First-principles data

r²SCAN+rVV10 run on polar orthorhombic ZrO2 (space group 29) with a cation-site Ce fraction of 12.5%, (001) film, +2% biaxial strain, Zr28Ce4O64 SQS cell, homogeneous polarization switching with polar and spacer layers interchanged (remark: this method missed its lab check; the path passes a structure below both polar states; real films switch at far lower fields) finished: intrinsic coercive field from the path's steepest slope (forward) = 16.4 MV/cm, intrinsic coercive field from the path's steepest slope (backward) = 18.3 MV/cm
RPBE run on CoSi2 (space group Fm-3m), Sn on Si's site near Si on Co's site (remark: not checked against measurements) finished: formation energy relative to that of Sn on Co's site = -0.39 eV
r2SCAN run on an extra Co atom in amorphous SiO2 of ordinary density, built by bond switching, charge 0, mean over cells (remark: not checked against measurements; the glass is a bond-switching model; an electronic state is unsure) finished: barrier to migrate 10 Å from its lowest site = 1.33 eV
HISS run on HfZrO4 (space group Pc), N on O's site, on the O site with 1 Hf + 2 Zr neighbours at a mean 2.11 Å, net spin 0 μB at charge +3 and 1 μB at charge +2, in a metastable form at charge +2 (remark: it has rearranged away from the named sites; a lower electronic state was found; the carrier changes its orbital on the way; one vibration describes it poorly; such barriers missed their lab check, and real ones can be far lower) finished: Marcus capture barrier (electron capture at charge +3) = 0.07 eV
ωB97M-V//r²SCAN+rVV10 with a CCSD(T) cluster correction run on amorphous SiO2 with 4.1 F per nm², ligand transfer F* + B(CH3)3 → CH3* + BF(CH3)2, which hands CH3 to a top Si atom (originally bonded to 3 O and 1 F), 1.45 nm² cell (remark: not checked against measurements; one patch of a glass that a learned potential made; the surface is metastable, as it has a lower form) finished: adsorption energy before reaction (negative if bound) = -0.49 eV, reaction energy (from the separated reactants to the separated products) = -0.14 eV, reaction energy (from the separated reactants to the adsorbed products, before desorption) = -0.62 eV, desorption energy of the gaseous product = 0.48 eV
transition-state theory on RPBE//r²SCAN+rVV10 run on hydroxyl-terminated α-Al2O3(0001), 15.3 bridging OH per nm², reaction O-H* + O-SiH(NMe2)2* → (O)2SiH(NMe2)* + HNMe2 (later ligand exchange; following O-H* + SiH(NMe2)3 → O-SiH(NMe2)2* + HNMe2; the grafted Si is bonded to one O of the surface), 1.37 nm² surface cell (remark: r2SCAN+rVV10 missed its lab check on barriers; a higher saddle may lie on the way; a lower path may exist) finished: log10 of the rate constant of crossing the barrier in s⁻¹ (100 °C) = 0.5, log10 of the rate constant of crossing the barrier in s⁻¹ (200 °C) = 3.0, log10 of the rate constant of crossing the barrier in s⁻¹ (300 °C) = 4.6, log10 of the rate constant of crossing the barrier in s⁻¹ (400 °C) = 5.7
harmonic transition-state theory on rev-vdW-DF2 run on Al(CH3CH(CH2)CH3)(Me-amd)* → Al(Me-amd)* + CH3CH(CH2)CH3* on the Al/Ru-terminated RuAl(110) surface, Me-amd: N,N'-dimethylacetamidinate (remark: this method missed its lab check on barriers) finished: log10 of the forward rate constant in s⁻¹ (200 °C) = 9.4, log10 of the forward rate constant in s⁻¹ (300 °C) = 10.1, log10 of the forward rate constant in s⁻¹ (400 °C) = 10.7, log10 of the backward rate constant in s⁻¹ (300 °C, per site at unit coverages) = 8.5
rev-vdW-DF2 run on dissociation of adsorbed CO into C and O adatoms on Mo(110) with 6.2 preadsorbed Br atoms per nm², surface cell area 1.12 nm² (remark: this method missed its lab check on clean surfaces' barriers; the barrier may be too high, as the path starts above the reactants' lowest state; any barrier to entering the layer is left out) finished: energy of the transition state relative to the gas-phase reactant = -0.85 eV
r2SCAN run on amorphous In-Ga-Zn oxide (In:Ga:Zn = 4:1:1), O atom (bonded to 1 In and 3 Zn at 1.94 to 2.16 Å), defect-free, quenched sample 6 (remark: such values missed their lab check; a learned potential made the glass) finished: quadrupole coupling C_Q of ¹⁷O = 2.49 MHz, field-gradient asymmetry η = 0.51
DD-r²SCAN run on hexagonal La2O3 (space group P-3m1), Ge on La's site, net spin 0 μB at charge -1 and 1 μB at charge -2 (remark: one charge is never the lowest (negative U); one vibration describes it poorly; the host also self-traps holes; such values missed their lab check) finished: emission width at 0 K (hole capture at charge -2) = 0.41 eV
r²SCAN+rVV10 run on dicobalt hexacarbonyl tert-butylacetylene adsorbed on bare Si0.5Ge0.5(100), with buckled dimers (p(2×2)), molecular adsorbate, areal density 0.41 nm⁻² (remark: partly dissociated, with a bond stretched by over 18%; one random arrangement of the alloy) finished: net Bader charge on the adsorbate = -1.49 e, vacuum level shift on adsorption = 0.05 eV
HSE06 + transition-state theory with r²SCAN prefactors run on V_O defect in amorphous Ga2O3, 180-atom model no. 2 (remark: a learned potential made the glass; not checked against measurements) finished: log10 of the defect's diffusivity in cm²/s (at 100 °C, Fermi level at the conduction band minimum, with trapping at charge 0) = -34.1
r²SCAN-D4/SMD//B3LYP-D4 run on reaction in which OH⁻ cleaves the Hf–N bond of HfF3-NHHf(OH)3, a model fragment of an oxidised hafnium nitride surface, in an aqueous medium, explicit solvation by 3 extra waters, 1 molar etchant, hydrolytic mechanism (remark: this method missed its lab check; includes the metal's uptake of water; the metal may hold too few waters; forms with a further bridge, which can be much lower, were left out) finished: Gibbs energy of the reactant complex relative to the separated reactants (25 °C) = -245.8 kJ/mol, Gibbs energy of the transition state relative to the separated reactants (Hf-N breaks, 25 °C) = -167.1 kJ/mol, Gibbs energy of the product complex relative to the separated reactants (25 °C) = -263.6 kJ/mol
DD-PBE0 on HSE06 geometries run on 3C-SiC (space group F-43m), Be on Si's site, 3C polytype, charge 0, spin 1, about C2v symmetry, nucleus: Be with 2 C at 1.78 to 1.79 Å, part of the defect, 2.11 Å from the atom with the most spin finished: isotropic ⁹Be hyperfine coupling a = 3.59 MHz, axial ⁹Be hyperfine coupling b (A∥ = a + 2b) = 0.77 MHz, quadrupole coupling eQVzz/h of ⁹Be = -1.55 MHz, net spin on the atom (in its Voronoi cell) = 0.128 electrons
r2SCAN run on amorphous GaZnO_x (Ga/Zn = 5/1), O atom (bonded to 1 Ga and 2 Zn; 2.72 Å from the defect) at an O vacancy with one H 2.9 Å away (charge -1; as H on metal; the missing O was bonded to 3 Ga; the metals nearest to the vacant site are Ga at 1.5 Å, Ga at 1.6 Å, Ga at 2.1 Å, Ga at 3.1 Å and Ga at 3.5 Å) (remark: not checked against measurements; a learned potential made the glass; metals trap two of the electrons; without the cell's charged background, about 0.2 eV higher per unit of positive charge; with the core hole its sign may differ) finished: initial-state O 1s binding-energy shift (relative to its element's mean in the defect-free film) = -0.46 eV, initial-state O 1s binding-energy shift (relative to the same atom without the defect) = -0.01 eV
optB88-vdW//rev-vdW-DF2 run on Co(CO)4 adsorbed on Co/Si-terminated CoSi(100) precovered with 2.6 N(CH3)2 per nm², 1.17 nm² cell (remark: the same calculation in rev-vdW-DF2 missed its lab check on clean surfaces; an adsorbed state may be short-lived; it may split as it lands) finished: adsorption energy (negative if bound) = -2.85 eV
rev-vdW-DF2 run on CH3CH(CH3)NCHCHNC(CH3)CH3 adsorbed on the (010) surface of NiSi with mixed Ni/Si termination (lattice parameters b < a < c) finished: shortest bond from adsorbate C to surface Si = 1.98 Å, shortest bond from adsorbate N to surface Si = 1.73 Å, shortest bond from adsorbate C to surface Ni = 2.17 Å, longest C-C bond length within the adsorbate = 1.54 Å, longest C-N bond length within the adsorbate = 1.50 Å
binary-encounter-Bethe (BEB) theory on G0W0 levels//ωB97X-D3(BJ) run on gaseous YH(OEt)2, name: diethoxohydridoyttrium (remark: not checked against measurements) finished: peak total electron-impact ionization cross section = 20.9 Å², electron energy at the peak of the ionization cross section = 76 eV
r2SCAN run on amorphous GaZnO_x (Ga/Zn = 1/1), Zn atom (bonded to 4 O; 3.85 Å from the defect) at interstitial H (charge +1; as a hydroxyl; nearest metals Ga at 2.4 Å, Zn at 2.5 Å, Ga at 2.6 Å, Zn at 3.1 Å and Zn at 3.1 Å) (remark: not checked against measurements; a learned potential made the glass; includes a lasting rearrangement of the glass; without the cell's charged background, about 0.2 eV higher per unit of positive charge; with the core hole its sign may differ) finished: initial-state Zn 1s binding-energy shift (relative to its element's mean in the defect-free film) = 0.97 eV, initial-state Zn 1s binding-energy shift (relative to the same atom without the defect) = -0.09 eV
RPBE on rescaled r²SCAN geometries run on hexagonal Os (space group P63/mmc), bound vacancy–carbon pair, C with 5 neighboring Os, incl. vacancy formation, μ_C from diamond (remark: not checked against measurements) finished: solution energy (without zero-point energy) = 4.35 eV
optB88-vdW//rev-vdW-DF2 run on splitting of surface-bound CH3Cl into surface-bound CH3 and one chlorine adatom on the molybdenum/silicon-terminated (110) face of tetragonal MoSi2 (remark: the same calculation in rev-vdW-DF2 missed its lab check) finished: activation barrier from the adsorbed reactant = 0.70 eV, energy of the transition state relative to the gas-phase reactant = -0.06 eV
r²SCAN-D4//ωB97X-D3(BJ) run on gas-phase dissociative ionization e⁻ + SeCl(NHtBu) → SeCl⁺ + NHtBu + 2 e⁻ (remark: not checked against measurements) finished: thermochemical threshold energy at 0 K = 11.66 eV
HSE06 run on GaN, Ga self-interstitial paired with Ca incorporated on the Ga sublattice, most stable configuration of each charge state (remark: not checked against measurements) finished: transition level above the valence band top at a hydrostatic volume change of -1.5% (+2/0) = 3.153 eV, transition level above the valence band top at a hydrostatic volume change of +1.5% (+2/0) = 2.989 eV, transition level above the valence band top at -2% biaxial strain in the (001) plane (+2/0) = 3.007 eV, transition level above the valence band top at +2% biaxial strain in the (001) plane (+2/0) = 2.939 eV, transition level above the valence band top at -1% strain under uniaxial stress along [100] in the most favourable orientation (+2/0) = 3.000 eV, transition level above the valence band top at +1% strain under uniaxial stress along [100] in the most favourable orientation (+2/0) = 3.010 eV
r2SCAN run on a-InGaZnO (In:Ga:Zn = 2:3:1), O atom (bonded to 3 Ga; 2.46 Å from the defect) at an O vacancy holding two H (charge 0; as two H on metals; the missing O was bonded to 1 In and 2 Ga; nearest metals In at 1.9 Å, Ga at 2.0 Å, Ga at 2.5 Å, Ga at 3.2 Å and Ga at 3.6 Å) (remark: such values missed their lab check; a learned potential made the glass; includes a lasting rearrangement of the glass) finished: quadrupole coupling C_Q of ¹⁷O = 4.97 MHz, field-gradient asymmetry η = 0.21